Within r2SCAN+rVV10, In3 Mg1 Sc4 [Pmma] is found to have a largest atom-resolved magnetic moment of 0.27 Bohr magnetons, a net magnetization of 0.00 T, an unsigned degree of spin polarisation at E$_F$ of 0.00 % and an E(lowest non-FM order) − E(FM) of -7 meV per magnetic atom.

Within DFT-r2SCAN, Mn5Ga [Cmmm] is found to have a largest atom-resolved magnetic moment of 3.83 Bohr magnetons, a net magnetization of 0.00 T and an unsigned degree of spin polarisation at E$_F$ of 0.00 %.